Simulation summary

The (110) surface of Ta4NbMo5 [P4/mmm] (6.8 Å film) was studied in r²SCAN, where its calculated band-gap energy equals 0.00 eV.
Within HSE, the (010) surface of Zr2O [Pnnm] (8.5 Å film) is found to have a calculated band-gap energy of 0.00 eV.
ScInAl2N4 [P3m1] was studied in LDA, where its calculated band-gap energy equals 1.70 eV.
The (010) surface plane of Cd2ZnS2Te [Cm] (film 8.3 angstroms in thickness) was studied in HSE, where its calculated band-gap energy equals 2.64 eV.
Within HSE, Nb6CuP2 [P-62m] is found to have a calculated band-gap energy of 0.00 eV.
Within HSE12s, Sb6TeO12 [R-3] is found to have a calculated band-gap energy of 4.22 eV.
Within HSE06+D3, a sheet of GeAsSe [C2/m] (2 layers) is found to have a calculated band-gap energy of 1.29 eV.
Mo2CoRh3Cu2 [C222] was studied in r²SCAN, where its calculated band-gap energy equals 0.00 eV.
The (010) surface plane of Mg3Zn3Ga2 [Cmcm] (film 10.2 angstroms in thickness) was studied in GGA-PBEsol, where its calculated band-gap energy equals 0.00 eV.
Within HSE, the (001) surface plane of CdHg2SeO6 [P-1] (film 13.9 angstroms in thickness) is found to have a calculated band-gap energy of 2.77 eV.
The (11-20) surface plane of RaCd2Sb2 [P-3m1] (film 12.0 angstroms in thickness) was studied in GGA-PBEsol, where its calculated band-gap energy equals 0.35 eV.
The (010) surface plane of B4NP2As [Cm] (film 4.6 angstroms in thickness) was studied in HSE, where its calculated band-gap energy equals 0.73 eV.
Within r²SCAN, InAl2NAs2 [Cm] is found to have a calculated band-gap energy of 0.00 eV.
AgIn4 [I4/m] was studied in optB86b-vdW, where its calculated band-gap energy equals 0.00 eV.
CoRuNi2Si2 [Pmn21] was studied in HSE, where its calculated band-gap energy equals 0.00 eV.
Within WC, the (010) surface of Au2GaTe3 [Cc] (13.1 Å film) is found to have a calculated band-gap energy of 0.00 eV.
The (11-20) surface plane of AuAgCuIn [P3m1] (film 8.9 angstroms in thickness) was studied in HSE, where its calculated band-gap energy equals 0.00 eV.
Within HSE, a (110) slab of MgCu2In (about 11 Å thick, with zinc in place of the outermost copper) is found to have a calculated band-gap energy of 0.00 eV.
Within GGA-PBEsol, HfTiZr6Pd4 [I4mm] is found to have a calculated band-gap energy of 0.00 eV.
Within LDA, the (100) surface plane of Sr2Ti2Bi2OF2 [I4/mmm] (film 6.1 angstroms in thickness) is found to have a calculated band-gap energy of 0.00 eV.
The (0001) surface plane of La3Co3Bi [P63/m] (film 10.6 angstroms in thickness) was studied in HSE, where its calculated band-gap energy equals 0.00 eV.
The (100) surface plane of stannite-type CuZn2InS4 (film 10.8 angstroms in thickness) was studied in GGA-PBEsol, where its calculated band-gap energy equals 1.38 eV.
Within GGA-PBEsol, the (110) surface plane of Be2SeTe [I-42d] (film 7.6 angstroms in thickness) is found to have a calculated band-gap energy of 2.00 eV.
Within r²SCAN, LaSc2NO2 [P-3m1] is found to have a calculated band-gap energy of 0.00 eV.
SrAu2Cu [R-3m] was studied in r²SCAN, where its calculated band-gap energy equals 0.00 eV.
In3P2As [C2] was studied in evGW0@r2SCAN, where its calculated band-gap energy equals 1.02 eV.
Within r²SCAN, the (0001) surface plane of Mg4Zn3 [P63/m] (film 6.9 angstroms in thickness) is found to have a calculated band-gap energy of 0.00 eV.
Within PBEsol+D3, a two-dimensional (2D) nanosheet of InAlCl6 [C2] (2 monolayers) is found to have a calculated band-gap energy of 3.84 eV.
A (101) film of CrAl4 (about 12 Å thick ({215} on the underlying tetragonal axes), with In for the outermost Al) was studied in HSE, where its calculated band-gap energy equals 0.00 eV.
A (001) film of RhAsTe (about 12 Å thick, with Bi for the outermost As) was studied in HSE, where its calculated band-gap energy equals 0.46 eV.
The (11-20) surface of RbCrSe2 [R-3m] (5.7 Å film) was studied in r2SCAN+rVV10, where its calculated band-gap energy equals 0.00 eV.
Within HSEsol, the (100) surface plane of CaFeNiAs2 [I-4m2] (film 7.9 angstroms in thickness) (remark: not the ground state) is found to have a calculated band-gap energy of 0.00 eV.